DFT results

[PBE0-D3(BJ)//ωB97X-D3(BJ)] vapor-phase conversion of ZrF₄ and Si₂H₆ into ZrHF₃ and SiH₃SiH₂F by exchange of ligands (remark: not checked against measurements): enthalpy change from reactants to products at 298 K = 107.2 kJ/mol
[PBE0-D3(BJ)] gas-phase reaction Ge(NiPr2)4 → GeH(NiPr2)3 + iPrN=CMe2 (remark: not checked against measurements): reaction enthalpy change, ΔH_rxn (298 K) = 12.9 kJ/mol, reaction entropy at 298 K and 1 bar = 249 J/(mol K)
[ωB97M-V//ωB97X-D3(BJ)] gas-phase reaction MoOF4 + SiH(OSiH3)3 → MoH(O)F3 + SiF(OSiH3)3, second reactant: a molecular model of a hydride; surface modeled: silica (remark: not checked against measurements): enthalpy change from reactants to products at 298 K = -49.0 kJ/mol, Δ_rG(100 °C, 1 bar) = -55.2 kJ/mol, Δ_rG(200 °C, 1 bar) = -56.9 kJ/mol, Δ_rG(300 °C, 1 bar) = -58.6 kJ/mol, Δ_rG(400 °C, 1 bar) = -60.2 kJ/mol
[ωB97M-V//PBE0-D3(BJ)] gas-phase reaction Ti(NHMe)(OMe)3 → TiH(OMe)3 + HN=CH2 (remark: not checked against measurements): reaction enthalpy change, ΔH_rxn (298 K) = 186.1 kJ/mol, reaction Gibbs energy, Δ_rG, at T = 298 K and p = 1 bar = 143 kJ/mol, reaction Gibbs energy, Δ_rG, at T = 500 K and p = 1 bar = 111 kJ/mol, reaction Gibbs energy, Δ_rG, at T = 700 K and p = 1 bar = 81 kJ/mol
[CCSD(T)//PBE0-D3(BJ)] the gas-phase reaction W(C6H6)2 → W(C6H6) + C6H6 (remark: not checked against measurements; a ground state's spin is unsure): molar enthalpy of reaction at 298 K = 402.1 kJ/mol
[r²SCAN-D4//PBE0-D3(BJ)] gas-phase reaction As(OiPr)3 + NH3 → As(NH2)(OiPr)2 + iPrOH (remark: not checked against measurements): reaction enthalpy change, ΔH_rxn (298 K) = 33.1 kJ/mol
[PW6B95-D3(BJ)//ωB97X-D3(BJ)] gas-phase ligand exchange AlCl3 + Al(N(CH3)2)3 → Al(N(CH3)2)Cl2 + Al(N(CH3)2)2Cl (remark: not checked against measurements): enthalpy change from reactants to products at 298 K = -30.4 kJ/mol
[PW6B95-D3(BJ)//ωB97X-D3(BJ)] the gas-phase reaction MoOF4 + Si(OH)(CH3)(OSiH3)2 → Mo(OSi(CH3)(OSiH3)2)(OH)F4, second reactant: a molecular model of a silanol beside a methyl; surface modeled: a low-k organosilicate (remark: not checked against measurements): enthalpy change from reactants to products at 298 K = -5.1 kJ/mol
[RPBE//PBE0-D3(BJ)] gas-phase reaction SiHBr3 → SiBr3 + H (remark: not checked against measurements): molar enthalpy of reaction at 298 K = 328.4 kJ/mol
[PBE0-D3(BJ)] gas-phase reaction TiCl3(NHEt) → TiCl3(NH2) + C2H4 (remark: not checked against measurements): reaction enthalpy change, ΔH_rxn (298 K) = 98.1 kJ/mol, reaction entropy at 298 K and 1 bar = 165 J/(mol K)
[r²SCAN-D4//ωB97X-D3(BJ)] gas-phase ligand exchange MoH2Cp2 + AlI3 → MoHCp2I + AlHI2 (remark: not checked against measurements): enthalpy change from reactants to products at 298 K = 57.4 kJ/mol
[RPBE//PBE0-D3(BJ)] gas-phase reaction Zn(C2H5)F → ZnF + C2H5 (remark: not checked against measurements): molar enthalpy of reaction at 298 K = 259.3 kJ/mol